When Nb4RhPt3 [C2/m] is calculated with r2SCAN meta-GGA, the reflectivity for light of wavelength 450 nm is 59 %, the reflectivity for light of wavelength 550 nm is 63 %, the reflectivity for light of wavelength 633 nm is 64 % and the reflectivity for light of wavelength 650 nm is 64 %.